## hydroxylated α-cristobalite SiO2(101) (single silanols, 4.9 OH/nm²), reaction O-H* + SiMe(OMe)3 + H2O → O-SiMe(OMe)2* + MeOH + H2O (first ligand exchange), 1.63 nm² cell
RPBE//r²SCAN+rVV10 results
remark: not checked against measurements
co-adsorption energy of both molecules before reaction (negative if bound): -0.30 eV
reaction energy (from the separated reactants to the separated products): -0.05 eV
reaction energy (from the separated reactants to the separated products, at the best site found): -0.24 eV
reaction energy (from the separated reactants to the adsorbed products, before desorption): -0.29 eV
desorption energy of both gaseous products: 0.24 eV

## bare Cu(111), O atom (bonded to H and C; donating an H bond to O) of intact adsorbed 2,2,6,6-tetramethyl-3,5-heptanedione (enol), coverage 0.67 per nm²
RPBE ΔSCF on r²SCAN+rVV10 geometries results
remark: its lab check passed, but had no case like this
core-level O 1s binding energy (from the Fermi level, calibrated to one measured line): 532.81 eV

## O vacancy with added H near the interface of Al2O3 on the (0001) face of 4H-SiC, 0.8 Å into the amorphous Al2O3 from interface 1, the Si face, (0001), of 4H-SiC against Al2O3
TASK results
remark: one site in one model; one charge is only metastable; the glass itself may hold the carrier; the passivant doesn't stay bonded at the defect; the same calculation in HSE06 missed its lab check
transition level above valence band of 4H-SiC (+3/+1): -0.36 eV

## ML TaOBr2 (structure type: NbOI2), in a form with no polar shift, on its own relaxed lattice
GGA-PBEsol results
remark: not checked against measurements; it has no polar well
energy relative to the polar form: 0.0 meV per 8-atom cell

## a-In-Zn-O (cation ratio In:Zn = 2:1), Zn atom (bonded to 4 O; 3.68 Å from the defect) at interstitial H (charge -1; as H on metal; nearest metals In at 1.8 Å, In at 1.9 Å, In at 3.0 Å, In at 3.4 Å and Zn at 3.7 Å)
r²SCAN results
remark: not checked against measurements; a learned potential made the glass; usually not the lowest form at this charge; includes a lasting rearrangement of the glass; without the cell's charged background, about 0.2 eV higher per unit of positive charge; with the core hole its sign may differ
initial-state Zn 1s binding-energy shift (relative to its element's mean in the defect-free film): 0.26 eV
initial-state Zn 1s binding-energy shift (relative to the same atom without the defect): 0.23 eV

## TiAlN2 (space group I41/amd, #141), diffusion of interstitial boron, on the way B takes a site of N and pushes that atom out
r²SCAN+rVV10 on rescaled r²SCAN geometries results
remark: not checked against measurements
migration barrier for diffusion in three dimensions (without zero-point energy): 0.94 eV
migration barrier for diffusion in three dimensions (with zero-point energy from r2SCAN): 0.88 eV

## β-Si3N4(0001) with 6.0 NH2 and 6.0 NH per nm², band of the symmetric N-H stretch of weakly hydrogen-bonded NH2 bonded to Si (2 modes per cell) at the reacting site after the step Ru(dmbd)(CO)3 → Ru(dmbd)(CO)2* + CO (dmbd = 2,3-dimethylbutadiene), 1.5 nm² cell
r²SCAN+rVV10 results
remark: such values missed their lab check in r2SCAN+rVV10; the product may have lower forms
harmonic wavenumber (intensity-weighted mean): 3516 cm-1
harmonic wavenumber with D in place of H: 2542 cm-1

## N_3≡Mg configuration, Mg substituting for the dangling-bond Ga, near the interface of SiO2 on the polar Al0.25Ga0.75N faces, 0.6 Å into the Al0.25Ga0.75N from interface 1, the metal face, (0001), of Al0.25Ga0.75N against SiO2
HSE results
remark: one site in one model
net spin moment (charge state 0): 0.00 μB
length of the Mg atom's shortest bond, to N (charge state 0): 2.003 Å
intrinsic atomic orbital (IAO) charge of the Mg atom (charge state 0): 1.65 e

## baddeleyite (zirconium oxide), Ru_{Zr}, charge 0, spin 1, about C1 symmetry, nucleus: Zr with 7 O at 2.06 to 2.30 Å, 3.34 Å from the atom with the most spin
r²SCAN on HSE06 geometries results
remark: hardly checked against measurements for such a metal; the isotropic part lacks core polarization; in a test radical the isotropic part was over 25% off the all-electron value
axial ⁹¹Zr hyperfine coupling b (A∥ = a + 2b): -0.74 MHz

## cobalt metal (space group P63/mmc, #194), (6-1-50) slab, unreconstructed, terrace ending in a close pair of planes, vicinal to (10-10), second lowest-energy edge termination in PBEsol, whose least coordinated atom is Co with 5 neighbours
GGA-PBEsol results
remark: not checked against measurements
surface energy: 2.99 J/m²
experiment: Co (phase not stated): mean surface energy = 2.282 J/m² (high temperature, printed temperature unit doubtful)

## SiHCl2 adsorbed on the Si-terminated Mo3Si(110) surface pre-covered by 14.8 F nm⁻², 1.35 nm² cell
r²SCAN+rVV10//rev-vdW-DF2 results
remark: the same calculation in rev-vdW-DF2 missed its lab check on clean surfaces; the surface itself rearranges; the layer rearranges into a higher form than its reference, and a lower one may exist; the layer has a lower arrangement that the search missed; may include a further rebuilding of the surface
formation energy (against HCl(g), SiH4(g) and H2(g)): -2.09 eV
change in adsorption energy from the clean surface (positive if weaker): 0.81 eV

## monoclinic gallia, (Li_{Ga} + N_{O}) complex, charge +3, on the O site with 3 Ga at 1.84 to 1.94 Å and the Ga site with 4 O at 1.84 to 1.87 Å, atom: O with 1 N at 1.24 Å, 1.2 Å from the defect
r²SCAN results
Bader charge of O (ground state): -0.62 e